Compound	Space group	Method	Result
CdHfN2	#156	SevenNet-0 (machine-learned potential)	elastic modulus C44 27.40 GPa; Poisson's ratio (Hill) 0.350; longitudinal sound velocity v_l (polycrystalline) 4.685 km s⁻¹; S-wave velocity of the polycrystalline material 2.248 km s⁻¹; Debye temperature from elastic constants 313.6 K
ScZrGe2As2	#99	r2SCAN-L	V/N 19.2 Å^3/atom
YAuAgMg	#216	revTPSS	D(E) averaged from about 0.2 eV below to about 0.2 eV above E_F 0.630 states/eV per atom; ⟨v_F⟩ 5.836 10⁵ m/s
Li2HgSiS2Se2	#5	PET-OMat-S (machine-learned potential)	V/N 22.8 Å^3/atom